First-principles data

B2 ScRu in Pm-3m, -3% uniaxial strain along [110] | DFT-PBE | electronic DOS in a window of about ±0.2 eV centered on the Fermi energy: 0.923 states/eV per atom | ⟨v_F⟩: 5.086 10⁵ m/s | strain energy E_s: 6.462 meV per atom | uniaxial stress (tension positive): -4.199 GPa